DFT results

Within PBEsol ΔSCF on r2SCAN+rVV10 geometries, an O atom (bonded to H and C; donating an H bond to O) of intact adsorbed HCOOH on clean (10-10) surface of wurtzite ZnO (coverage 0.75 per nm²) (remark: at best metastable, as a reacted form is lower) is found to have an O 1s core ionization energy (relative to the vacuum level of the surface with no adsorbate, calibrated using one experimental peak) of 537.92 eV and an O 1s binding energy shift relative to the substrate peak of 2.30 eV. Within PBEsol ΔSCF on r2SCAN+rVV10 geometries, a C atom (in a molecule with no bond to the surface; bonded to H and 2 C; one of 5 alike) of intact adsorbed aniline on am-SiO2 with a surface concentration of 4.1 Si-CH3 moieties per nm² (coverage 0.69 per nm²) (remark: not checked against measurements; one small patch, and a learned potential made the glass) is found to have a carbon 1s core-level binding-energy shift relative to C bonded to H and 2 C in gaseous aniline, a mean over 5 such atoms of -1.24 eV. A C atom (in C5MoO5; bonded to O and Mo, and to N of the surface; C-O 1.27 Å, C-Mo 2.06 Å, C-surface N 1.44 Å) of reacted Mo(CO)6 (split into C5MoO5 (on N and Si) and CO (on N and Si)) on bare (0001) face of beta-Si3N4 (coverage 0.67 per nm²) was studied in HSE06 ΔSCF on r2SCAN+rVV10 geometries (remark: its lab check passed, but had no case like this; the surface is metastable, as it has a lower form; other products may be lower; less sure, as electrons probably drifted into a level that the hole pulls down), where its C 1s core ionization energy (relative to the vacuum level of the surface with no adsorbate, calibrated using one experimental peak) equals 293.00 eV. Within DFT-HSE06, Ge on Al's site next to Ge on Al's site in alpha-Al2O3 (R-3c) (charge +1, spin 1/2, about C3 symmetry, nucleus: O with 3 Al at 1.85 to 2.00 Å and 1 Ge at 1.89 Å, 1.89 Å from the atom with the most spin, mean of 3 alike) (remark: this charge is never the stable one; the sign means little, as η is near 1) is found to have a ¹⁷O CQ of 2.78 MHz and a η_EFG of 0.98.